DFT results

optB88-vdW//r2SCAN+rVV10 predicts that the reaction O-H* + Ru(cymene)(chd) → O-Ru(chd)(cymene·H)* (Ru(cymene)(chd) = (1,3-cyclohexadiene)(p-cymene)ruthenium) on methylated amorphous SiO2 with 2.8 Si-CH3/nm² and 1.4 OH/nm² (model of SiOCH) (1.45 nm² cell) (remark: r2SCAN+rVV10 missed its lab check on barriers; a lower path may exist; one patch of a glass that a learned potential made; the slab may have a lower form) has a ΔE‡ (from the adsorbed state) of 1.59 eV and an ETS relative to the separated reactants of 0.36 eV.